compound  method  log10 of the SRH lifetime [s]  open-circuit voltage [V]
Hg in 800 nm of Ga21In15N36, doped to 4e17 cm⁻³  VASP (PBE+U)  -5.79  1.49